First-principles data

## AlN(0001) slab with three F adatoms per four first-layer Al atoms, Si atom (bonded to 3 C and Cl) of intact adsorbed SiMe3Cl, areal coverage of 1.00 per square nanometer
r²SCAN ΔSCF on r²SCAN+rVV10 geometries results
remark: not checked against measurements; the slab has an unscreened polarization field; at best metastable, as a reacted form is lower; a bond of the surface opens
core-level Si 2p3/2 binding-energy shift (relative to Si bonded to 3 C and Cl in gaseous SiMe3Cl): 1.09 eV
initial-state part of the Si 2p3/2 shift (relative to Si bonded to 3 C and Cl in gaseous SiMe3Cl): 2.30 eV
final-state (screening) part of the Si 2p3/2 shift (relative to Si bonded to 3 C and Cl in gaseous SiMe3Cl): -1.21 eV